DFT results

Calculations on C2H6 adsorbed on the Al/Sc-terminated Al3Sc(111) surface with RPBE//rev-vdW-DF2 (remark: the same calculation in rev-vdW-DF2 missed its lab check) yield an adsorption energy E_ads (negative = bound) of 0.12 eV and a formation energy (reference species: CH4(g), H2(g)) of 0.94 eV.
Calculations on SiMeCl3 adsorbed on hydroxylated anatase TiO2(001), with 4.7 terminal OH per nm² (0.78 intact molecules per nm²) with rev-vdW-DF2//r2SCAN+rVV10 (remark: not checked against measurements; the real surface's reconstruction is left out) yield an adsorption energy (negative if bound) of -0.52 eV.
With RPBE//rev-vdW-DF2, we obtain for adsorbed Ru(CO)4 on Ru(0001) (remark: the same calculation in rev-vdW-DF2 missed its lab check; some starts fell apart, so it may be short-lived) an adsorption energy E_ads (negative = bound) of -2.11 eV and a formation energy relative to Ru(s), CH4(g), H2O(g) and H2(g) of 6.74 eV.
With rev-vdW-DF2, we obtain for adsorbed SiCl(CH3)3 on W(110) (remark: this method missed its lab check) an adsorption energy E_ads (negative = bound) of -0.67 eV and an energy of formation from CH4(g), SiH4(g), HCl(g) and H2(g) of -1.01 eV.
With ωB97M-V//r2SCAN+rVV10, we obtain for iPrOH adsorbed on bare AlN(10-10) (1.08 intact molecules per nm²) (remark: not checked against measurements; at best metastable, as a reacted form is lower in r2SCAN+rVV10) an adsorption energy (negative if bound) of -1.82 eV.
Calculations on W(NtBu)2(NMe2)2 adsorbed on Si(100)-(2×1), with one Cl on each dimer atom (0.42 intact molecules per nm²) with r2SCAN+rVV10 (remark: not checked against measurements; the gap nearly closes, so it's sensitive to the cell and method) yield an adsorption energy (negative if bound) of -0.61 eV.
Calculations on HfBr4 on α-cristobalite SiO2(101) with 4.9 single silanols per nm² (0.61 intact molecules per nm²) with HSE06-D3//r2SCAN+rVV10 (remark: the same calculation in r2SCAN+rVV10 missed its lab check) yield an adsorption energy (negative if bound) of -1.22 eV.
With RPA+rSE@PBEsol//r2SCAN+rVV10, we obtain for acetic acid adsorbed on aminated monoclinic HfO2(001), with 3.8 bridging NH2 and 3.8 bridging OH per nm² (0.95 intact molecules per nm²) (remark: not checked against measurements; the surface is metastable, as it has a lower form; at best metastable, as a reacted form is lower in r2SCAN+rVV10; a bond of the surface opens) an adsorption energy (negative if bound) of -1.23 eV.
Calculations on Mo(PhEt)2 adsorbed on Mo(111) (PhEt: ethylbenzene) with r2SCAN+rVV10//rev-vdW-DF2 (remark: the same calculation in rev-vdW-DF2 missed its lab check; some starts fell apart, so it may be short-lived) yield an adsorption energy E_ads (negative = bound) of -2.34 eV and a formation energy referenced to solid Mo and gas-phase CH4 and H2 of 16.14 eV.
Calculations on the GeCl4/NiAl(110) adsorption system with a bare substrate (1.08 intact molecules per nm²) with vdW-DF2 (remark: the same calculation in r2SCAN+rVV10 missed its lab check; at best metastable, as a reacted form is lower in r2SCAN+rVV10) yield an adsorption energy (negative if bound) of -0.39 eV.
With r2SCAN+rVV10//rev-vdW-DF2, we obtain for SiH2I2* on TiSi2(131) (C54 phase, Si/Ti termination, cell with a < b < c) (remark: the same calculation in rev-vdW-DF2 missed its lab check; an adsorbate has partly split; some starts fell apart, so it may be short-lived) an adsorption energy E_ads (negative = bound) of -2.24 eV and a formation energy E_f with respect to gaseous HI, SiH4 and H2 of -3.64 eV.
Calculations on aniline adsorbed on bare bixbyite In2O3(111) (0.56 intact molecules per nm²) with r2SCAN+rVV10 yield an adsorption energy (negative if bound) of -1.79 eV.
With rev-vdW-DF2//r2SCAN+rVV10, we obtain for O3 adsorbed on 4H-SiC(0001), with one H on each top Si atom (coverage 1.02 per nm², intact) (remark: not checked against measurements; at best metastable, as a reacted form is lower in r2SCAN+rVV10) an adsorption energy (negative if bound) of -0.16 eV.
With optB88-vdW//rev-vdW-DF2, we obtain for N-precovered (10.9 nm⁻²), Al-terminated θ-CuAl2(001) with adsorbed C2H4 (in-plane cell area 1.46 nm²) (remark: the same calculation in rev-vdW-DF2 missed its lab check on clean surfaces; the surface itself rearranges; may include a further rebuilding of the surface) an adsorption energy E_ads (negative = bound) of -0.59 eV and an E_ads − E_ads(clean surface), positive if weaker of 0.65 eV.
Calculations on atomic N adsorbed on diamond(100)-(2×1), with one H on each dimer atom (adsorbate density 0.99 nm^-2) with HSE06-D3//r2SCAN+rVV10 (remark: not checked against measurements; at best metastable, as a reacted form is lower in r2SCAN+rVV10) yield an adsorption energy (negative if bound) of -0.08 eV and an adsorption energy relative to ½ N2 of 4.83 eV.
Calculations on NO adsorbed on N-terminated ε-TaN(10-11) with r2SCAN+rVV10//rev-vdW-DF2 (remark: the same calculation in rev-vdW-DF2 missed its lab check) yield an adsorption energy E_ads (negative = bound) of -4.65 eV and a formation energy E_f with respect to gaseous NH3, H2O and H2 of -0.19 eV.
Calculations on TiCl4 adsorbed on hydroxylated β-Ga2O3(010), with 5.8 terminal OH and 5.8 bridging OH per nm² (coverage 0.73 per nm², intact) with rev-vdW-DF2//r2SCAN+rVV10 (remark: not checked against measurements) yield an adsorption energy (negative if bound) of -1.52 eV.
Calculations on iPrOH adsorbed on a free monolayer of h-BN (0.74 intact molecules per nm²) with ωB97M-V//r2SCAN+rVV10 (remark: not checked against measurements) yield an adsorption energy (negative if bound) of -0.35 eV.
Calculations on GaMe3 adsorbed on bare wurtzite ZnO(10-10) (0.75 intact molecules per nm²) with HSE06-D3//r2SCAN+rVV10 (remark: not checked against measurements; partly dissociated, with a bond stretched by over 18%) yield an adsorption energy (negative if bound) of -1.82 eV.
With RPBE-D3//r2SCAN+rVV10, we obtain for AlMe2Cl adsorbed on GaN(0001), with three Cl for every four top Ga atoms (coverage 0.95 per nm², intact) (remark: not checked against measurements; the slab has an unscreened polarization field; counts from the monomer, though the vapour can be largely dimers; at best metastable, as a reacted form is lower in r2SCAN+rVV10; a bond of the surface opens) an adsorption energy (negative if bound) of -0.49 eV.
Calculations on H2O on an unpassivated Ge(100) wafer surface, p(2×2) with buckled dimers (0.78 intact molecules per nm²) with RPA+rSE@PBEsol//r2SCAN+rVV10 (remark: this method missed its lab check) yield an adsorption energy (negative if bound) of -0.58 eV.
Calculations on trisilylamine adsorbed on β-Si3N4(0001) with 6.0 F and 6.0 NH per nm² (0.67 intact molecules per nm²) with rev-vdW-DF2//r2SCAN+rVV10 (remark: not checked against measurements) yield an adsorption energy (negative if bound) of -0.44 eV.
Calculations on CO2 on Si-terminated Mo3Si(110) with r2SCAN+rVV10//rev-vdW-DF2 (remark: the same calculation in rev-vdW-DF2 missed its lab check) yield an adsorption energy E_ads (negative = bound) of -0.48 eV and a formation energy E_f with respect to gaseous H2O, CH4 and H2 of 1.85 eV.
With RPBE//rev-vdW-DF2, we obtain for MoI4 adsorbed on Mo/Si-terminated tetragonal MoSi2(110) (remark: the same calculation in rev-vdW-DF2 missed its lab check) an adsorption energy E_ads (negative = bound) of -3.82 eV and a formation energy referenced to solid Mo and gas-phase HI and H2 of -4.95 eV.
Calculations on Ti(NMe2)4 adsorbed on hydroxylated monoclinic ZrO2(-111), with 4.5 bridging OH per nm² (0.75 intact molecules per nm²) with RPBE-D3//r2SCAN+rVV10 (remark: not checked against measurements; a bond of the surface opens) yield an adsorption energy (negative if bound) of -1.52 eV.
With ωB97M-V//r2SCAN+rVV10, we obtain for SiH4 adsorbed on bare GaAs(110) (coverage 0.74 per nm², intact) (remark: the same calculation in r2SCAN+rVV10 missed its lab check) an adsorption energy (negative if bound) of -0.39 eV.
Calculations on TiCl4 on the fluorinated (111) surface of bixbyite Y2O3 carrying 9.3 F atoms per nm² (0.52 intact molecules per nm²) with HSE06-D3//r2SCAN+rVV10 (remark: not checked against measurements; one of several forms of this termination) yield an adsorption energy (negative if bound) of -2.72 eV.
Calculations on Al(C2H5)2F on Al-terminated Al3Ta(110) with rev-vdW-DF2 (remark: this method missed its lab check) yield an adsorption energy E_ads (negative = bound) of -1.74 eV and a formation energy relative to Al(s), CH4(g), HF(g) and H2(g) of -0.23 eV.
Calculations on Hf(NEtMe)4 adsorbed on amorphous Al2O3 with 7.2 OH per nm² (0.45 intact molecules per nm²) with ωB97M-V//r2SCAN+rVV10 (remark: not checked against measurements; one small patch, and a learned potential made the glass; the surface is metastable, as it has a lower form; at best metastable, as a reacted form is lower in r2SCAN+rVV10) yield an adsorption energy (negative if bound) of -2.08 eV.
Calculations on RhCl(PF3)2 adsorbed on Rh(111) precovered with 10.2 Si per nm² (1.57 nm² cell) with optB88-vdW//rev-vdW-DF2 (remark: the same calculation in rev-vdW-DF2 missed its lab check on clean surfaces; an adsorbed state may be short-lived; it may split as it lands) yield an adsorption energy E_ads (negative = bound) of -3.86 eV.
With HSE06-D3//r2SCAN+rVV10, we obtain for the O3 adsorption complex on an isolated two-dimensional WS2 single layer (0.72 intact molecules per nm²) (remark: not checked against measurements) an adsorption energy (negative if bound) of -0.19 eV.